With PBE0-D3(BJ)//ωB97X-D3(BJ), we obtain for the reactant complex of the gas-phase abstraction WF6 + SiCl3 → WF5 + SiCl3F (doublet) (remark: not checked against measurements; strong spin-orbit coupling is left out) a H_rel (298 K, separated reactants as zero) of -6.0 kJ/mol.
With ωB97M-V//ωB97X-D3(BJ), we obtain for the reactant complex (RC) for the insertion reaction MoOF₄ + SiF₂ → MoO(SiF₃)F₃ in the gas phase (singlet) (remark: not checked against measurements) a H_rel (298 K, separated reactants as zero) of -36.1 kJ/mol.